First-principles data

[r2SCAN+rVV10] InSnSe3 (space group R-3): theoretical band-gap energy = 0.40 eV
[HSE06 hybrid DFT] trigonal Ge2As2Te5 (space group P-3m1): theoretical band-gap energy = 0.44 eV
[vdW-DF-cx] ZrTiCl2 (space group R3m) (remark: without spin-orbit coupling): theoretical band-gap energy = 0.00 eV
[r2SCAN+rVV10] orthorhombic GaHg2MgCuTe5 (space group C222_1): theoretical band-gap energy = 0.47 eV
[DD-RSH-CAM with spin-orbit coupling] tetragonal Si3As4 (space group I-42m): theoretical band-gap energy = 0.42 eV
[r2SCAN meta-GGA] monoclinic PdLi2H3 (space group C2/m): theoretical band-gap energy = 0.00 eV
[r2SCAN meta-GGA] tetragonal W4TiSi3 (space group I4/mcm): theoretical band-gap energy = 0.00 eV
[r2SCAN meta-GGA] tetragonal SnPbZn10 (space group I4_1/amd): theoretical band-gap energy = 0.00 eV